First-principles data

Within DFT-PBEsol, the (101) surface of tetragonal MnRh5In4 (space group P4/mmm) (12.4 Å slab) is found to have a work function of 4.00 eV. A sheet of Ni3GaTe2 was studied in HSE12s (remark: doubtful), where its work function equals 4.61 eV. The (10-10) surface of Pd2Au3CuSn6 (space group P-3m1) (10.9 Å film) was studied in BEEF-vdW, where its work function equals 4.45 eV. The (001) surface of orthorhombic La2PtPd2 (space group Immm) (4.0 Å slab) was studied in DFT-PBEsol, where its work function equals 2.45 eV. Within DFT-PBEsol, the (001) surface of FeCo5Ga6 (space group Immm) (18.1 Å film) is found to have a work function of 4.96 eV. The point defect Mg_Sb (5-fold site) in a sheet of InSb2S4F (1 out of 8) was studied in DFT (LDA) (remark: doubtful), where its work function equals 5.83 eV. Within DFT (LDA), the (110) surface of monoclinic V2IrTe6 (space group C2/m) (7.7 Å slab) (remark: doubtful) is found to have a work function of 5.03 eV. The (010) surface of orthorhombic Ni2Si (space group Pmmn) (7.5 Å slab) was studied in rev-vdW-DF2, where its work function equals 5.19 eV. When Ni2Si (Pnma) is measured, the work function is 4.79 eV (polycrystal). The (110) surface of Mg3Sc4Al (space group P4/mmm) (4.9 Å film) was studied in DFT-PBEsol, where its work function equals 3.69 eV. Within DFT-HSE06, the (100) surface of orthorhombic BaMnN3 (space group Cmcm) (6.2 Å slab) (remark: doubtful: the cells may differ in a second way, such as a distortion that only some of them made, so their differences needn't come from the stated change) is found to have a work function of 3.30 eV. Within r2SCAN+SOC, the (110) surface of monoclinic Pd8ZnIn2 (space group C2/m) (3.9 Å slab) is found to have a work function of 4.59 eV. Within DFT-PBEsol, the (001) surface of BaIn4Ge2 (space group P42/mnm) (8.9 Å film) is found to have a work function of 3.81 eV. Within r2SCAN+D3(BJ), the (001) surface of tetragonal TiVGe (space group I4/mmm) (13.8 Å slab) is found to have a work function of 3.42 eV. Within DFT-r2SCAN, the (311) surface of gamma′-TiCo3 (5.3 Å slab) (remark: doubtful) is found to have a work function of 4.13 eV. A (001) film of PdIn (with a thickness of about 10 Å) was studied in DFT-HSE06, where its work function equals 4.30 eV. Within DFT-r2SCAN, the (11-20) surface of hexagonal HgP2 (space group P63/mmc) (8.2 Å slab) is found to have a work function of 4.73 eV. The (10-10) surface of hexagonal MnCoGe (space group P63/mmc) (3.5 Å slab) was studied in DFT-r2SCAN (remark: doubtful), where its work function equals 4.32 eV. Within DFT-PBEsol, a (110) film of Ca2PdAu (~10 Å thick, outermost Ca replaced by Mg) is found to have a work function of 3.76 eV. The (110) surface of monoclinic Ni2Cu (space group C2/c) (10.7 Å slab) was studied in WC, where its work function equals 4.34 eV. The (100) surface of tetragonal PtAgCu2 (space group I4/mmm) (4.0 Å slab) was studied in HSE03, where its work function equals 4.55 eV. The (110) surface of TaIr (space group P4/mmm) (6.0 Å film) was studied in DFT-r2SCAN, where its work function equals 4.77 eV. Within DFT-r2SCAN, the (001) surface of monoclinic Ni6AuZn5 (space group P2/m) (18.7 Å slab) (remark: doubtful: the cell's symmetry or starting geometry may have kept it from a lower structure) is found to have a work function of 4.87 eV. Within DFT-PBEsol, the (110) surface of tetragonal Sr4AuGa (space group P4/mmm) (10.9 Å slab) is found to have a work function of 2.69 eV. Within WC, the (010) surface of LaYCo2 (space group Amm2) (6.0 Å film) is found to have a work function of 2.51 eV. Within DFT-r2SCAN, a (110) film of InSb (about 8 Å thick) is found to have a work function of 4.84 eV. The (110) surface of tetragonal TaNiAl2 (space group P4/mmm) (4.0 Å slab) was studied in r2SCAN+rVV10 (remark: doubtful), where its work function equals 4.43 eV. A (001) film of VRh (about 13 Å thick (on the ordered crystal's own axes)) was studied in DFT-r2SCAN, where its work function equals 4.78 eV. The (110) surface of tetragonal Zr3Au (space group P4/mmm) (4.5 Å slab) was studied in DFT-PBEsol, where its work function equals 4.00 eV. Within DFT-HSE06, the (111) surface of cubic NbMo (space group Fd-3m) (11.1 Å slab) is found to have a work function of 3.88 eV. The (110) surface of tetragonal Y3Te2Se (space group I4/mmm) (5.9 Å slab) was studied in r2SCAN+SOC, where its work function equals 3.16 eV. The (110) surface of tetragonal NiAgAl2 (space group P4/mmm) (8.2 Å slab) was studied in DFT-r2SCAN, where its work function equals 4.70 eV. The (101) surface of ThCr2Si2-type BaRh2As2 (11.5 Å slab) was studied in DFT-r2SCAN, where its work function equals 4.05 eV.